Calculated properties

| Compound | System | Functional | WBI between Ag and the ligand's donor O | Smallest WBI between Ag and a coordinated water molecule | Largest Ag–O(water) Wiberg bond index |
|---|---|---|---|---|---|
| [Ag(NO₃)(H₂O)₃](aq) | distorted tetrahedral, singlet, ligand bound by 1 O; ligand, in any protonation state: nitrate | ωB97M-V/SMD//B3LYP-D4 with no outer waters | 0.07 | 0.10 | 0.13 |